Calculated properties

crystal & space group & system & functional & work function [eV] & observed \\
\hline
IrCoSi2 & - & (001) film, about 9 Å thick, with Pt for the outermost Ir & WC & 4.9 & - \\
NbAs2 & C2/m & (110) surface, 6.2 Å film & DFT-PBEsol & 5.0 & - \\
fcc Co & - & (111) facet, film thickness 8.0 Å & DFT-PBEsol & 5.2 & Co (fcc, Fm-3m): work function 5 eV \\
FeB-type TiSi & Pnma & (100) surface, 6.5 Å film & DFT-PBEsol & 3.0 & - \\